Calculated properties

CoSi [P213, no. 198], free-standing (100) slab, 1.1 nm thick,, 20 atomic layers, both surfaces Co/Si-terminated and cut 0.87 Å above the next Co/Si plane, T = 300 K, transport along the lower-conductivity in-plane <100> direction | PBEsol + non-self-consistent spin-orbit coupling on rescaled r²SCAN geometries (remark: not checked against measurements; functionals differ widely on its moments) | Sharvin conductance per unit width: 4.70 G₀/nm | ballistic conductance per unit area: 0.332 ×10¹⁵ S/m² | ballistic conductance per area normalized to the bulk value: 4.47 | conductivity relative to bulk at the same constant relaxation time: 3.68